Relaxed structures from a DFT study of Hf on Nb's site at the 1/2⟨111⟩ screw dislocation in Nb (Im-3m)

They can include metastable forms and reference structures, such as a clean host or a free molecule. Learned potentials proposed many of the starting structures, and made any amorphous part.

The defect in the dipole's cell (HfNb404), relaxed in PBEsol with the first 222 atoms held:
405
Lattice="20.0833 -20.8592 1.4861 20.0833 20.8592 -1.4861 0 0 8.5031" pbc="T T T"
Nb 20.99 17.399 -1.175
Nb 11.526 10.426 -0.655
Nb 15.645 8.146 -0.403
Nb 15.648 12.7 -0.422
Nb 19.699 5.807 -0.261
Nb 19.711 10.424 -0.332
Nb 19.703 15.042 -0.294
Nb 15.62 3.591 -0.241
Nb 19.57 1.177 -0.067
Nb 6.013 5.881 -0.106
Nb 19.572 19.676 -0.13
Nb 15.473 -1.025 0.122
Nb 10.142 3.651 0.221
Nb 10.147 8.156 0.206
Nb 27.484 -3.616 0.392
Nb 4.822 -1.022 0.353
Nb 14.277 5.873 0.534
Nb 14.278 10.423 0.451
Nb 18.362 8.129 0.621
Nb 18.365 12.718 0.604
Nb 22.359 15.099 0.624
Nb 8.775 1.329 0.714
Nb 4.669 3.598 0.686
Nb 18.322 17.317 0.713
Nb 31.622 -5.887 0.841
Nb 18.316 3.533 0.764
Nb 22.243 1.089 0.862
Nb 14.212 1.311 0.86
Nb 18.139 -1.093 1.017
Nb 8.76 5.883 1.038
Nb 22.065 -3.538 1.114
Nb 35.714 -3.602 1.193
Nb 3.562 -3.392 1.203
Nb 7.447 -1.036 1.178
Nb 22.019 -8.134 1.258
Nb 26.105 -5.878 1.344
Nb 12.903 8.155 1.34
Nb 12.908 12.694 1.323
Nb 26.103 -10.428 1.428
Nb 3.401 1.272 1.47
Nb 12.898 3.611 1.486
Nb 17.011 10.423 1.508
Nb 17.003 5.857 1.586
Nb 21.047 12.747 1.558
Nb 17.01 14.989 1.551
Nb 30.235 -8.16 1.673
Nb 30.24 -3.655 1.658
Nb 10.145 -1.034 1.655
Nb 20.987 3.453 1.705
Nb 20.99 17.399 1.659
Nb 16.892 1.268 1.823
Nb 7.389 3.617 1.793
Nb 20.811 -1.182 1.946
Nb 20.809 -19.681 2.008
Nb 34.369 -5.885 1.985
Nb 20.682 -5.812 2.14
Nb 24.762 -3.595 2.12
Nb 12.847 -1.041 2.131
Nb 11.53 5.879 2.225
Nb 11.526 10.426 2.18
Nb 24.733 -12.705 2.3
Nb 24.736 -8.151 2.282
Nb 2.158 -1.094 2.29
Nb 6.077 1.315 2.434
Nb 15.645 8.146 2.431
Nb 15.648 12.7 2.413
Nb 28.855 -10.43 2.534
Nb 28.852 -5.884 2.488
Nb 19.711 10.424 2.502
Nb 19.703 15.042 2.541
Nb 11.511 1.324 2.578
Nb 15.62 3.591 2.593
Nb 19.699 5.807 2.573
Nb 6.013 5.881 2.729
Nb 19.572 19.676 2.705
Nb 19.57 1.177 2.767
Nb 32.993 -3.622 2.92
Nb 23.49 -1.273 2.89
Nb 19.394 -3.457 3.008
Nb 15.473 -1.025 2.956
Nb 10.147 8.156 3.04
Nb 23.378 -5.862 3.127
Nb 10.142 3.651 3.055
Nb 23.371 -14.994 3.162
Nb 23.37 -10.428 3.205
Nb 27.484 -3.616 3.227
Nb 4.822 -1.022 3.187
Nb 14.278 10.423 3.285
Nb 27.473 -12.699 3.39
Nb 27.478 -8.159 3.373
Nb 14.277 5.873 3.369
Nb 18.365 12.718 3.439
Nb 8.775 1.329 3.548
Nb 4.669 3.598 3.52
Nb 18.362 8.129 3.456
Nb 22.359 15.099 3.459
Nb 18.322 17.317 3.547
Nb 18.316 3.533 3.599
Nb 31.622 -5.887 3.676
Nb 22.243 1.089 3.696
Nb 14.212 1.311 3.694
Nb 22.065 -3.538 3.949
Nb 18.139 -1.093 3.851
Nb 8.76 5.883 3.872
Nb 22.059 -17.322 4
Nb 35.714 -3.602 4.027
Nb 3.562 -3.392 4.038
Nb 7.447 -1.036 4.012
Nb 22.019 -8.134 4.092
Nb 26.105 -5.878 4.179
Nb 12.903 8.155 4.175
Nb 12.908 12.694 4.157
Nb 26.103 -10.428 4.262
Nb 3.401 1.272 4.305
Nb 12.898 3.611 4.321
Nb 17.011 10.423 4.342
Nb 17.003 5.857 4.421
Nb 21.047 12.747 4.392
Nb 17.01 14.989 4.386
Nb 30.235 -8.16 4.508
Nb 30.24 -3.655 4.492
Nb 10.145 -1.034 4.489
Nb 20.987 3.453 4.539
Nb 20.99 17.399 4.494
Nb 7.389 3.617 4.627
Nb 16.892 1.268 4.657
Nb 20.809 -19.681 4.843
Nb 34.369 -5.885 4.819
Nb 20.811 -1.182 4.78
Nb 20.682 -5.812 4.975
Nb 24.762 -3.596 4.954
Nb 12.847 -1.041 4.966
Nb 11.526 10.426 5.014
Nb 24.733 -12.705 5.135
Nb 24.736 -8.151 5.116
Nb 2.158 -1.094 5.124
Nb 11.53 5.879 5.059
Nb 15.648 12.7 5.247
Nb 28.852 -5.884 5.322
Nb 6.077 1.315 5.268
Nb 15.645 8.146 5.265
Nb 19.711 10.424 5.336
Nb 28.855 -10.43 5.368
Nb 11.511 1.324 5.412
Nb 15.62 3.591 5.428
Nb 19.699 5.807 5.407
Nb 19.703 15.042 5.375
Nb 19.572 19.676 5.539
Nb 19.57 1.177 5.602
Nb 6.013 5.881 5.563
Nb 23.49 -1.273 5.725
Nb 32.993 -3.622 5.755
Nb 19.394 -3.457 5.843
Nb 15.473 -1.025 5.79
Nb 10.142 3.651 5.89
Nb 10.147 8.156 5.874
Nb 23.371 -14.994 5.996
Nb 23.37 -10.427 6.039
Nb 23.378 -5.862 5.961
Nb 4.822 -1.022 6.022
Nb 27.484 -3.616 6.061
Nb 14.278 10.423 6.12
Nb 27.473 -12.699 6.225
Nb 27.478 -8.159 6.207
Nb 14.277 5.873 6.203
Nb 18.362 8.129 6.29
Nb 18.365 12.718 6.273
Nb 22.359 15.099 6.293
Nb 8.775 1.329 6.382
Nb 18.316 3.533 6.433
Nb 4.669 3.598 6.355
Nb 18.322 17.317 6.382
Nb 31.622 -5.887 6.51
Nb 22.243 1.089 6.53
Nb 14.212 1.311 6.529
Nb 18.139 -1.093 6.686
Nb 8.76 5.883 6.706
Nb 22.059 -17.322 6.834
Nb 22.065 -3.538 6.783
Nb 7.447 -1.036 6.847
Nb 22.019 -8.134 6.926
Nb 35.714 -3.602 6.861
Nb 3.562 -3.392 6.872
Nb 26.105 -5.878 7.013
Nb 12.903 8.155 7.009
Nb 12.908 12.694 6.991
Nb 26.103 -10.428 7.097
Nb 3.401 1.272 7.139
Nb 12.898 3.611 7.155
Nb 17.011 10.423 7.177
Nb 21.047 12.747 7.226
Nb 17.01 14.989 7.22
Nb 30.235 -8.16 7.342
Nb 30.24 -3.655 7.327
Nb 10.145 -1.034 7.324
Nb 17.003 5.857 7.255
Nb 20.987 3.453 7.373
Nb 16.892 1.268 7.491
Nb 7.389 3.617 7.461
Nb 20.811 -1.182 7.614
Nb 20.809 -19.681 7.677
Nb 34.369 -5.885 7.653
Nb 20.682 -5.812 7.809
Nb 24.762 -3.595 7.789
Nb 12.847 -1.041 7.8
Nb 11.53 5.879 7.894
Nb 24.733 -12.705 7.969
Nb 24.736 -8.151 7.951
Nb 2.158 -1.094 7.958
Nb 6.077 1.315 8.103
Nb 28.855 -10.43 8.202
Nb 28.852 -5.884 8.157
Nb 11.511 1.324 8.247
Nb 32.993 -3.622 8.589
Nb 23.49 -1.273 8.559
Nb 19.394 -3.457 8.677
Nb 23.371 -14.994 8.831
Nb 23.378 -5.862 8.795
Nb 23.37 -10.427 8.874
Nb 27.478 -8.159 9.042
Nb 27.473 -12.699 9.059
Nb 22.059 -17.322 9.669
Nb 27.603 10.434 -0.593
Nb 23.683 8.079 -0.375
Nb 23.687 12.775 -0.394
Nb 23.643 3.384 -0.24
Nb 34.176 3.362 -0.149
Nb 30.241 1.027 0.217
Nb 30.207 5.701 0.222
Nb 36.981 -1.278 0.409
Nb 26.298 8.071 0.447
Nb 26.304 12.787 0.426
Nb 11.457 -8.079 0.643
Nb 11.461 -3.383 0.558
Nb 26.289 3.362 0.583
Nb 22.369 10.425 0.587
Nb 32.935 1.026 0.701
Nb 36.825 3.38 0.675
Nb 22.355 5.752 0.656
Nb 7.534 -5.722 0.915
Nb 26.169 -1.317 1.018
Nb 32.847 5.73 0.953
Nb 18.025 -5.754 1.226
Nb 31.606 -1.336 1.162
Nb 28.921 8.081 1.226
Nb 18.029 -15.11 1.25
Nb 22.016 -12.723 1.274
Nb 18.016 -10.423 1.29
Nb 14.089 -3.37 1.294
Nb 28.916 3.372 1.324
Nb 14.073 -8.072 1.44
Nb 24.994 10.431 1.441
Nb 14.151 -12.788 1.465
Nb 35.559 1.016 1.526
Nb 24.986 5.716 1.505
Nb 24.992 15.133 1.474
Nb 21.041 8.102 1.574
Nb 10.121 -10.396 1.696
Nb 10.149 -5.735 1.668
Nb 24.908 1.019 1.757
Nb 31.553 3.376 1.942
Nb 6.207 -3.369 2.03
Nb 16.737 -3.39 2.119
Nb 28.87 -1.329 2.134
Nb 31.539 8.079 2.051
Nb 20.68 -15.048 2.171
Nb 20.672 -10.429 2.21
Nb 27.611 10.427 2.239
Nb 16.705 -12.777 2.277
Nb 16.698 -8.078 2.259
Nb 34.305 -1.322 2.279
Nb 27.615 5.722 2.29
Nb 12.761 -5.721 2.42
Nb 38.224 1.087 2.424
Nb 23.686 12.774 2.441
Nb 12.765 -10.442 2.463
Nb 23.687 8.079 2.457
Nb 27.535 1.032 2.581
Nb 23.642 3.384 2.595
Nb 8.835 -8.075 2.71
Nb 34.174 3.363 2.68
Nb 8.832 -3.383 2.767
Nb 30.228 5.727 3.047
Nb 19.394 -17.406 3.055
Nb 19.339 -8.105 3.141
Nb 30.24 1.028 3.054
Nb 15.395 -15.148 3.239
Nb 19.336 -12.752 3.151
Nb 15.388 -5.725 3.212
Nb 36.98 -1.277 3.243
Nb 15.385 -10.42 3.277
Nb 26.303 8.07 3.273
Nb 26.308 12.786 3.261
Nb 11.461 -3.383 3.393
Nb 26.293 3.363 3.419
Nb 22.372 10.424 3.423
Nb 11.459 -8.081 3.475
Nb 32.935 1.03 3.534
Nb 36.822 3.384 3.509
Nb 22.357 5.754 3.491
Nb 7.536 -5.724 3.75
Nb 32.853 5.714 3.789
Nb 26.169 -1.317 3.853
Nb 31.606 -1.336 3.996
Nb 18.025 -15.107 4.09
Nb 22.019 -12.723 4.109
Nb 18.012 -10.426 4.128
Nb 18.025 -5.755 4.061
Nb 14.088 -3.371 4.128
Nb 28.914 8.081 4.065
Nb 28.922 3.378 4.156
Nb 14.083 -12.789 4.288
Nb 14.071 -8.073 4.269
Nb 24.991 5.717 4.336
Nb 24.999 10.43 4.271
Nb 24.991 15.135 4.308
Nb 35.56 1.015 4.361
Nb 21.042 8.102 4.407
Nb 10.144 -10.425 4.52
Nb 10.148 -5.737 4.505
Nb 24.908 1.018 4.591
Nb 31.548 3.376 4.78
Nb 31.546 8.079 4.792
Nb 6.207 -3.369 4.864
Nb 20.679 -15.046 5.004
Nb 20.672 -10.43 5.043
Nb 16.737 -3.39 4.954
Nb 28.87 -1.331 4.968
Nb 16.697 -12.777 5.109
Nb 16.695 -8.082 5.092
Nb 34.304 -1.321 5.113
Nb 27.616 5.712 5.124
Nb 27.612 10.438 5.073
Nb 12.771 -10.425 5.299
Nb 12.76 -5.725 5.253
Nb 38.223 1.088 5.258
Nb 23.688 8.079 5.293
Nb 23.688 12.774 5.274
Nb 27.536 1.035 5.415
Nb 23.643 3.384 5.428
Nb 8.841 -8.081 5.542
Nb 34.18 3.357 5.512
Nb 8.831 -3.382 5.601
Nb 19.396 -17.406 5.888
Nb 30.24 1.023 5.885
Nb 30.233 5.744 5.884
Nb 19.336 -12.753 5.988
Nb 19.341 -8.105 5.974
Nb 15.389 -5.724 6.046
Nb 15.397 -15.138 6.074
Nb 15.388 -10.431 6.111
Nb 36.98 -1.277 6.077
Nb 26.298 8.07 6.106
Nb 26.305 12.79 6.095
Nb 11.461 -3.383 6.226
Nb 11.454 -8.081 6.314
Nb 26.29 3.36 6.254
Nb 36.825 3.383 6.345
Nb 22.356 5.752 6.323
Nb 22.37 10.426 6.255
Nb 32.933 1.028 6.369
Nb 7.536 -5.725 6.585
Nb 32.871 5.685 6.613
Nb 26.169 -1.317 6.687
Nb 31.606 -1.337 6.831
Nb 18.03 -15.109 6.92
Nb 22.019 -12.723 6.942
Nb 18.024 -5.756 6.894
Nb 28.848 8.082 6.891
Nb 18.018 -10.425 6.959
Nb 14.088 -3.371 6.962
Nb 28.92 3.377 6.986
Nb 14.075 -12.788 7.128
Nb 14.078 -8.067 7.101
Nb 24.994 10.432 7.109
Nb 24.991 15.136 7.142
Nb 35.56 1.014 7.195
Nb 24.986 5.715 7.174
Nb 21.045 8.102 7.241
Nb 10.147 -5.733 7.338
Nb 10.149 -10.441 7.358
Nb 24.908 1.017 7.425
Nb 31.551 3.374 7.612
Nb 6.207 -3.368 7.698
Hf 31.544 8.081 7.672
Nb 20.681 -15.047 7.839
Nb 16.737 -3.39 7.788
Nb 28.87 -1.331 7.803
Nb 16.703 -12.777 7.934
Nb 20.674 -10.429 7.878
Nb 16.698 -8.081 7.929
Nb 34.305 -1.323 7.948
Nb 27.608 5.716 7.962
Nb 12.793 -10.393 8.123
Nb 12.759 -5.724 8.09
Nb 38.224 1.086 8.093
Nb 27.535 1.032 8.25
Nb 8.84 -8.081 8.371
Nb 8.831 -3.382 8.436
Nb 19.395 -17.407 8.722
Nb 19.341 -12.752 8.819
Nb 19.34 -8.105 8.809
Nb 15.404 -15.143 8.906
Nb 15.394 -10.425 8.943
Nb 15.39 -5.722 8.881

The defect in the dipole's cell (HfNb404), relaxed in PBEsol with the first 222 atoms held:
405
Lattice="20.0833 -20.8592 1.4861 20.0833 20.8592 -1.4861 0 0 8.5031" pbc="T T T"
Nb 20.99 17.399 -1.175
Nb 11.526 10.426 -0.655
Nb 15.645 8.146 -0.403
Nb 15.648 12.7 -0.422
Nb 23.69 12.772 -0.394
Nb 19.711 10.424 -0.332
Nb 19.703 15.042 -0.294
Nb 15.62 3.591 -0.241
Nb 6.013 5.881 -0.106
Nb 19.572 19.676 -0.13
Nb 15.473 -1.025 0.122
Nb 10.142 3.651 0.221
Nb 10.147 8.156 0.206
Nb 4.822 -1.022 0.353
Nb 26.31 12.783 0.428
Nb 14.277 5.873 0.534
Nb 14.278 10.423 0.451
Nb 11.457 -8.085 0.644
Nb 11.462 -3.385 0.558
Nb 18.362 8.129 0.621
Nb 18.365 12.718 0.604
Nb 22.359 15.099 0.624
Nb 8.775 1.329 0.714
Nb 4.669 3.598 0.686
Nb 18.322 17.317 0.713
Nb 7.535 -5.726 0.917
Nb 14.212 1.311 0.86
Nb 8.76 5.883 1.038
Nb 18.024 -5.757 1.225
Nb 3.562 -3.392 1.203
Nb 7.447 -1.036 1.178
Nb 18.022 -15.104 1.255
Nb 22.016 -12.722 1.275
Nb 18.009 -10.43 1.293
Nb 14.088 -3.372 1.294
Nb 12.903 8.155 1.34
Nb 26.103 -10.428 1.428
Nb 14.072 -8.076 1.438
Nb 3.401 1.272 1.47
Nb 12.898 3.611 1.486
Nb 17.011 10.423 1.508
Nb 24.991 15.132 1.475
Nb 17.003 5.857 1.586
Nb 21.047 12.747 1.558
Nb 17.01 14.989 1.551
Nb 10.148 -5.739 1.67
Nb 10.145 -1.034 1.655
Nb 20.99 17.399 1.659
Nb 7.389 3.617 1.793
Nb 20.809 -19.681 2.008
Nb 6.207 -3.37 2.03
Nb 16.736 -3.391 2.119
Nb 12.847 -1.041 2.131
Nb 20.678 -15.047 2.173
Nb 20.67 -10.429 2.211
Nb 11.53 5.879 2.225
Nb 11.526 10.426 2.18
Nb 16.691 -12.777 2.273
Nb 24.733 -12.705 2.3
Nb 16.692 -8.084 2.259
Nb 2.158 -1.094 2.29
Nb 12.761 -5.727 2.421
Nb 6.077 1.315 2.434
Nb 15.645 8.146 2.431
Nb 15.648 12.7 2.413
Nb 23.69 12.772 2.44
Nb 28.855 -10.43 2.534
Nb 19.711 10.424 2.502
Nb 19.703 15.042 2.541
Nb 11.511 1.324 2.578
Nb 15.62 3.591 2.593
Nb 8.84 -8.084 2.707
Nb 6.013 5.881 2.729
Nb 19.572 19.676 2.705
Nb 8.831 -3.384 2.768
Nb 15.473 -1.025 2.956
Nb 10.147 8.156 3.04
Nb 19.392 -17.403 3.054
Nb 19.336 -8.107 3.14
Nb 10.142 3.651 3.055
Nb 23.371 -14.994 3.162
Nb 19.334 -12.752 3.156
Nb 23.37 -10.428 3.205
Nb 15.388 -5.726 3.211
Nb 4.822 -1.022 3.187
Nb 15.38 -10.431 3.275
Nb 14.278 10.423 3.285
Nb 26.31 12.783 3.262
Nb 27.473 -12.699 3.39
Nb 11.462 -3.385 3.392
Nb 14.277 5.873 3.369
Nb 18.365 12.718 3.439
Nb 11.457 -8.085 3.478
Nb 8.775 1.329 3.548
Nb 4.669 3.598 3.52
Nb 18.362 8.129 3.456
Nb 22.359 15.099 3.459
Nb 18.322 17.317 3.547
Nb 14.212 1.311 3.694
Nb 7.535 -5.726 3.752
Nb 8.76 5.883 3.872
Nb 22.059 -17.322 4
Nb 3.562 -3.392 4.038
Nb 7.447 -1.036 4.012
Nb 18.022 -15.104 4.089
Nb 22.016 -12.722 4.109
Nb 18.009 -10.43 4.128
Nb 18.024 -5.757 4.059
Nb 14.088 -3.372 4.128
Nb 12.903 8.155 4.175
Nb 26.103 -10.428 4.262
Nb 14.072 -8.076 4.272
Nb 3.401 1.272 4.305
Nb 12.898 3.611 4.321
Nb 17.011 10.423 4.342
Nb 24.991 15.132 4.309
Nb 17.003 5.857 4.421
Nb 21.047 12.747 4.392
Nb 17.01 14.989 4.386
Nb 10.148 -5.739 4.504
Nb 10.145 -1.034 4.489
Nb 20.99 17.399 4.494
Nb 7.389 3.617 4.627
Nb 20.809 -19.681 4.843
Nb 6.207 -3.37 4.864
Nb 20.678 -15.047 5.007
Nb 20.67 -10.429 5.046
Nb 16.736 -3.391 4.953
Nb 12.847 -1.041 4.966
Nb 11.526 10.426 5.014
Nb 16.691 -12.777 5.107
Nb 24.733 -12.705 5.135
Nb 16.692 -8.084 5.093
Nb 2.158 -1.094 5.124
Nb 11.53 5.879 5.059
Nb 15.648 12.7 5.247
Nb 12.761 -5.727 5.255
Nb 6.077 1.315 5.268
Nb 15.645 8.146 5.265
Nb 19.711 10.424 5.336
Nb 23.69 12.772 5.275
Nb 28.855 -10.43 5.368
Nb 11.511 1.324 5.412
Nb 15.62 3.591 5.428
Nb 19.703 15.042 5.375
Nb 8.84 -8.084 5.541
Nb 19.572 19.676 5.539
Nb 8.831 -3.384 5.602
Nb 6.013 5.881 5.563
Nb 15.473 -1.025 5.79
Nb 19.392 -17.404 5.888
Nb 10.142 3.651 5.89
Nb 10.147 8.156 5.874
Nb 23.371 -14.994 5.996
Nb 19.334 -12.752 5.99
Nb 23.37 -10.427 6.039
Nb 19.336 -8.107 5.975
Nb 15.388 -5.726 6.045
Nb 4.822 -1.022 6.022
Nb 15.38 -10.431 6.11
Nb 14.278 10.423 6.12
Nb 26.31 12.783 6.096
Nb 27.473 -12.699 6.225
Nb 11.462 -3.385 6.226
Nb 14.277 5.873 6.203
Nb 11.457 -8.085 6.313
Nb 18.362 8.129 6.29
Nb 18.365 12.718 6.273
Nb 22.359 15.099 6.293
Nb 8.775 1.329 6.382
Nb 4.669 3.598 6.355
Nb 18.322 17.317 6.382
Nb 14.212 1.311 6.529
Nb 7.535 -5.726 6.586
Nb 8.76 5.883 6.706
Nb 22.059 -17.322 6.834
Nb 7.447 -1.036 6.847
Nb 18.022 -15.104 6.923
Nb 22.016 -12.722 6.943
Nb 18.024 -5.757 6.894
Nb 3.562 -3.392 6.872
Nb 18.009 -10.43 6.962
Nb 14.088 -3.372 6.962
Nb 12.903 8.155 7.009
Nb 26.103 -10.428 7.097
Nb 14.072 -8.075 7.106
Nb 3.401 1.272 7.139
Nb 24.991 15.132 7.143
Nb 12.898 3.611 7.155
Nb 17.011 10.423 7.177
Nb 21.047 12.747 7.226
Nb 17.01 14.989 7.22
Nb 10.148 -5.739 7.339
Nb 10.145 -1.034 7.324
Nb 17.003 5.857 7.255
Nb 7.389 3.617 7.461
Nb 20.809 -19.681 7.677
Nb 6.207 -3.37 7.699
Nb 20.678 -15.047 7.841
Nb 16.736 -3.391 7.787
Nb 12.847 -1.041 7.8
Nb 16.691 -12.777 7.942
Nb 20.67 -10.429 7.88
Nb 16.692 -8.084 7.927
Nb 11.53 5.879 7.894
Nb 24.733 -12.705 7.969
Nb 2.158 -1.094 7.958
Nb 12.761 -5.727 8.089
Nb 6.077 1.315 8.103
Nb 28.855 -10.43 8.202
Nb 11.511 1.324 8.247
Nb 8.84 -8.084 8.375
Nb 8.831 -3.384 8.437
Nb 19.392 -17.403 8.723
Nb 23.371 -14.994 8.831
Nb 19.334 -12.752 8.824
Nb 19.336 -8.107 8.809
Nb 15.38 -10.431 8.944
Nb 23.37 -10.427 8.874
Nb 15.388 -5.726 8.88
Nb 27.473 -12.699 9.059
Nb 22.059 -17.322 9.669
Nb 27.619 10.43 -0.593
Nb 23.688 8.086 -0.383
Nb 19.695 5.81 -0.262
Nb 23.63 3.397 -0.241
Nb 34.179 3.37 -0.16
Nb 19.563 1.177 -0.064
Nb 30.324 1.006 0.151
Nb 30.227 5.728 0.198
Nb 27.488 -3.625 0.417
Nb 36.985 -1.275 0.406
Nb 26.311 8.077 0.438
Nb 26.253 3.415 0.595
Nb 22.373 10.427 0.585
Nb 32.95 1.028 0.702
Nb 36.822 3.389 0.673
Nb 22.35 5.758 0.651
Nb 18.313 3.533 0.766
Nb 31.623 -5.893 0.851
Nb 22.235 1.088 0.867
Nb 18.136 -1.094 1.019
Nb 32.845 5.72 0.955
Nb 22.06 -3.538 1.117
Nb 26.169 -1.337 1.054
Nb 35.72 -3.607 1.193
Nb 31.629 -1.349 1.171
Nb 28.924 8.084 1.231
Nb 22.02 -8.133 1.259
Nb 26.106 -5.878 1.349
Nb 28.913 3.357 1.292
Nb 12.909 12.692 1.324
Nb 14.071 -12.788 1.449
Nb 25.002 10.428 1.436
Nb 35.564 1.02 1.52
Nb 24.988 5.734 1.505
Nb 21.044 8.105 1.571
Nb 10.151 -10.432 1.681
Nb 30.235 -8.163 1.677
Nb 30.244 -3.654 1.664
Nb 20.978 3.456 1.707
Nb 24.901 1.025 1.75
Nb 16.889 1.268 1.824
Nb 20.804 -1.186 1.948
Nb 31.55 3.381 1.928
Nb 34.37 -5.89 1.987
Nb 31.539 8.074 2.002
Nb 20.684 -5.813 2.142
Nb 24.758 -3.594 2.133
Nb 28.884 -1.352 2.204
Nb 27.618 10.431 2.242
Nb 24.737 -8.149 2.285
Nb 34.314 -1.325 2.279
Nb 27.62 5.727 2.286
Nb 38.226 1.09 2.423
Nb 12.764 -10.433 2.47
Nb 28.853 -5.888 2.498
Nb 23.689 8.083 2.452
Nb 27.512 1.032 2.628
Nb 23.633 3.391 2.592
Nb 19.695 5.81 2.573
Nb 34.174 3.366 2.677
Nb 19.568 1.177 2.768
Nb 32.999 -3.627 2.924
Nb 23.482 -1.272 2.893
Nb 19.39 -3.46 3.009
Nb 30.254 1.026 2.994
Nb 30.227 5.729 3.029
Nb 23.379 -5.861 3.13
Nb 15.39 -15.136 3.236
Nb 27.487 -3.616 3.248
Nb 36.982 -1.275 3.24
Nb 26.311 8.078 3.275
Nb 27.478 -8.161 3.377
Nb 26.282 3.377 3.42
Nb 22.372 10.428 3.419
Nb 32.934 1.027 3.534
Nb 36.82 3.388 3.507
Nb 22.352 5.757 3.487
Nb 18.314 3.533 3.6
Nb 31.621 -5.89 3.684
Nb 22.235 1.088 3.696
Nb 32.843 5.719 3.791
Nb 26.16 -1.321 3.881
Nb 18.137 -1.093 3.854
Nb 35.719 -3.606 4.027
Nb 22.064 -3.538 3.954
Nb 31.613 -1.338 4
Nb 22.02 -8.134 4.093
Nb 28.92 3.388 4.128
Nb 28.925 8.079 4.063
Nb 26.104 -5.874 4.184
Nb 12.909 12.691 4.157
Nb 14.07 -12.789 4.283
Nb 24.991 5.728 4.334
Nb 25.002 10.428 4.271
Nb 35.561 1.02 4.354
Nb 21.044 8.106 4.405
Nb 10.15 -10.433 4.515
Nb 30.234 -8.161 4.512
Nb 30.245 -3.652 4.497
Nb 20.982 3.457 4.539
Nb 24.892 1.028 4.587
Nb 16.889 1.268 4.657
Nb 34.368 -5.888 4.822
Nb 20.805 -1.187 4.78
Nb 31.551 3.376 4.76
Nb 31.541 8.078 4.837
Nb 20.683 -5.814 4.976
Nb 24.76 -3.588 4.97
Nb 28.879 -1.345 5.04
Nb 24.736 -8.149 5.119
Nb 34.312 -1.322 5.11
Nb 27.617 5.727 5.124
Nb 27.618 10.431 5.075
Nb 12.765 -10.433 5.304
Nb 28.851 -5.884 5.33
Nb 38.226 1.09 5.257
Nb 23.69 8.082 5.287
Nb 27.526 1.058 5.359
Nb 23.636 3.397 5.427
Nb 19.696 5.811 5.406
Nb 34.178 3.367 5.509
Nb 19.567 1.178 5.604
Nb 23.483 -1.275 5.729
Nb 33.002 -3.626 5.755
Nb 19.39 -3.46 5.843
Nb 30.26 1.026 5.828
Nb 30.232 5.734 5.865
Nb 23.38 -5.858 5.965
Nb 15.391 -15.136 6.069
Nb 27.482 -3.617 6.081
Nb 36.985 -1.275 6.074
Nb 26.31 8.078 6.107
Nb 27.477 -8.16 6.21
Nb 26.286 3.371 6.258
Nb 36.823 3.388 6.341
Nb 22.351 5.761 6.32
Nb 22.372 10.427 6.253
Nb 32.935 1.028 6.367
Nb 18.314 3.533 6.434
Nb 31.623 -5.893 6.518
Nb 22.227 1.088 6.526
Nb 32.847 5.72 6.625
Nb 26.181 -1.3 6.715
Nb 18.138 -1.094 6.688
Nb 22.059 -3.539 6.787
Nb 31.631 -1.346 6.829
Nb 22.019 -8.134 6.927
Nb 35.72 -3.606 6.861
Nb 28.924 8.082 6.901
Nb 26.105 -5.876 7.019
Nb 28.938 3.387 6.956
Nb 12.908 12.692 6.992
Nb 14.07 -12.789 7.117
Nb 25.002 10.429 7.105
Nb 35.564 1.02 7.187
Nb 24.992 5.727 7.165
Nb 21.043 8.106 7.24
Nb 10.15 -10.433 7.349
Nb 30.234 -8.163 7.345
Nb 30.253 -3.667 7.33
Nb 24.841 1.033 7.41
Nb 20.98 3.459 7.375
Nb 16.891 1.268 7.492
Nb 20.805 -1.187 7.618
Nb 31.558 3.379 7.592
Nb 34.371 -5.89 7.656
Nb 31.541 8.077 7.672
Nb 20.683 -5.814 7.81
Nb 24.761 -3.587 7.799
Nb 28.929 -1.399 7.882
Nb 34.317 -1.325 7.944
Nb 24.736 -8.15 7.953
Nb 27.619 5.727 7.956
Nb 12.765 -10.433 8.139
Nb 38.226 1.09 8.092
Nb 28.85 -5.891 8.167
Hf 27.54 1.027 8.244
Nb 33.005 -3.63 8.593
Nb 23.481 -1.274 8.563
Nb 19.391 -3.46 8.678
Nb 23.379 -5.86 8.799
Nb 15.391 -15.135 8.904
Nb 27.477 -8.162 9.045
